1. HfZrO₄ (Pc, No. 7), Ga-Si pair (Ga_{Hf}–Si_{Hf}), polar orthorhombic phase, Hf and Zr in alternate (001) planes, charge 0, spin 1/2, about C1 symmetry, nucleus: Zr with 7 O at 2.04 to 2.33 Å, 3.45 Å from the atom with the most spin: DD-PBE0 on HSE06 geometries (remark: a lower, rearranged state exists; the sign means little, as η is near 1) ⁹¹Zr quadrupole coupling constant CQ -31.3 MHz
2. monoclinic ZrO2 (P21/c), Zn on Zr's site, charge -1, spin 1/2, about C1 symmetry, nucleus: Zr with 7 O at 2.06 to 2.28 Å, 2.13 Å from the atom with the most spin: HSE06 hybrid DFT (remark: this charge is never the stable one) ⁹¹Zr quadrupole coupling constant CQ 20.5 MHz, nuclear quadrupole coupling asymmetry η 0.84, site spin magnetisation (Voronoi-cell integration) -0.009 electrons, s-projected spin magnetization within the atom's PAW sphere -0.002 electrons, atomic p spin population ρp (PAW sphere) -0.001 electrons, Nd↑ − Nd↓ in the atom's PAW sphere -0.008 electrons
3. ZrSiO4 (I41/amd), La on Zr's site, charge +1, spin 1, about C1 symmetry, nucleus: Zr with 8 O at 2.05 to 2.31 Å, 2.11 Å from the atom with the most spin: r2SCAN on HSE06 geometries (remark: the defect's images may have set the spin's place) ⁹¹Zr quadrupole coupling constant CQ -27.2 MHz, site spin magnetisation (Voronoi-cell integration) -0.012 electrons